Crystal	Space group	System	Functional	Remark	Result	experiment
Mg6GeTe8	Imm2	-	DFT-HSE06	-	computed lowest direct bandgap 0.14 eV	-
Sr3Mg2As2Te2	R-3m	-	r²SCAN+rVV10	-	bulk modulus 44 GPa	-
Ag3PdIn2(SO4)6	P-1	-	r²SCANh	-	computed band gap Eg 1.24 eV	-
ScVRu2(111)	Fm-3m	-	DFT-r2SCAN	-	specific surface energy 2.73 J/m2	-
defect chalcopyrite HgIn2Te4	I-4	-	r²SCAN+rVV10	-	density 6.35 g/cm3; decomposition energy ΔEd (compound minus competing phases) -16 meV/atom; energy of cohesion 2.67 eV atom⁻¹	density = 6.3 g/cm³ (defect chalcopyrite (uncertain))
Cu2NiGe	Pmmn	-	r²SCAN+rVV10	-	net spin moment 0.00 μB/atom	-
Mo2Sb2O11	R32	scheme: MBD-FI, parts: layers	HSE06+TS (on r²SCAN+rVV10's structures)	-	HSE06+TS exfoliation energy 28.7 meV/Å^2	-
ZnHfTa2O8	C2/c	-	DFT-r2SCAN	without LO-TO splitting	highest-frequency Γ mode without LO–TO splitting 849 cm^-1	-
SrCaNi	Cmcm	-	DFT-r2SCAN	the magnetic order is undecided	net spin moment 0.00 μB/atom	-
Nb2Ni5Cu	Pm	(001) surface, no spin	DFT-r2SCAN	-	specific surface energy 2.26 J/m2	-
NiPt2Be3	P-3m1	-	DFT-r2SCAN	-	density 12.50 g/cm3; decomposition energy ΔEd (compound minus competing phases) 10 meV/atom; energy of cohesion 5.25 eV atom⁻¹; density of states at the Fermi level 0.32 per eV per atom	-
AlTi15O32	I-4m2	-	DFT-HSE06	-	density 3.88 g/cm3; decomposition energy ΔEd (compound minus competing phases) 45 meV/atom	-
MgSi4C4O	P3m1	-	r²SCAN+rVV10	-	shear modulus μ 180 GPa; elastic modulus (E) 421 GPa	-
Ni3Zn2Si	P4/mmm	(110) surface, no spin	DFT-r2SCAN	-	specific surface energy 1.58 J/m2	-
AgCd2GaTe4	I-42m	-	DFT-HSE06	-	computed lowest direct bandgap 1.41 eV	-
La2N3	Cmcm	-	DFT-r2SCAN	-	E_f -1.21 eV atom⁻¹	-